Crystal & Symmetry & Functional & Mean Bader charge on cesium atoms [e] & Mean Bader charge on thallium atoms [e] & Mean Bader charge on boron atoms [e] & Mean Bader charge on iodine atoms [e] \\
\hline
CsTlB$_2$I$_8$ & R-3, rhombohedral & r2SCAN+rVV10 & 0.83 & 0.62 & 0.56 & -0.32 \\